Compound & Symmetry & Case & Functional & Result \\
\hline
rock-salt SrSe & Fm-3m & - & LDA & isotropic shear modulus 31.5 GPa; E_iso 78.2 GPa; isotropic Poisson ratio ν 0.239; elastic stiffness constant C11 120 GPa; elastic stiffness constant C12 15.2 GPa; elastic stiffness constant C13 15.2 GPa \\
orthorhombic Bi2ZnB2O7 (bismuth zinc oxyborate) & Pba2, orthorhombic & geometry: r2SCAN & PBE0 & calculated E_g^dir 4.67 eV \\